DFT results

crystal  space group  theory  remark  result
BaSrMgSe3  Pnma  r²SCAN+rVV10  -  atomic volume 28.9 Å³ per atom
monoclinic ErBiI$_{6}$  C2  HSE06  4f levels left out  calculated E$_{g}$ 3.47 eV